Computed values

[HSE06 (relaxed in HSE06)] one N atom replacing one O atom in a-Ga2O3, at an O site originally bonded to Ga at 1.83 Å, Ga at 1.93 Å, Ga at 1.95 Å (remark: a learned potential made the glass; not checked against measurements, and a related check on crystals missed; one site in one model): ΔE_rxn of O vacancy filling (½N2 reference, charge 0 → -1, EF = EC, negative when favored) = -1.43 eV, ΔE_rxn of O vacancy filling (½N2 reference, charge +2 → -1, EF = EC, negative when favored) = -2.60 eV
[DFT-r2SCAN] Cl on O's site in amorphous In-Ga-Zn oxide (In:Ga:Zn = 10:1:1), at an O site originally bonded to Ga at 1.86 Å, Ga at 1.87 Å, Zn at 1.97 Å (remark: a learned potential made the glass; not checked against measurements; one site in one model; includes a lasting rearrangement of the glass): ΔE_rxn of O vacancy filling (½Cl2 reference, charge 0 → +1, EF = EC, negative when favored) = -3.07 eV, ΔE_rxn of O vacancy filling (½Cl2 reference, charge +2 → +1, EF = EC, negative when favored) = -0.97 eV